Calculated properties

NaAgCd2In2S6 in Pc, #7, (2+2) SL by PET-OMat-S (machine-learned potential) → formation energy -0.6 eV per atom
NaLaNiCuAs2 in P3m1, #156, (1+1) SL by DFT-PBEsol → formation energy -0.6 eV per atom
ordered ZnS0.5Te0.5 in I-42d, #122 by hybrid DFT (HSE06) → formation energy -0.7 eV per atom
Fe3Pt4Ni in I4/mmm, #139 by DFT (r2SCAN) → formation energy -0.3 eV per atom
Ta4VWMn2 in P4/mmm, #123, (1+1) SL by mBEEF (remark: doubtful: it includes the strain energy of another functional's geometry) → formation energy -0.1 eV per atom
MoP in P-6m2 by hybrid DFT (HSE06) (remark: doubtful: it includes the strain energy of another functional's geometry) → formation energy -0.7 eV per atom
ScInO3 in R3c, #161 by hybrid DFT (HSE06) → formation energy -2.7 eV per atom
Cu4SnGeS2Te4 in Pmm2, 1 + 1 superlattice by r2SCAN+SOC (remark: doubtful: it includes the strain energy of another functional's geometry) → formation energy -0.2 eV per atom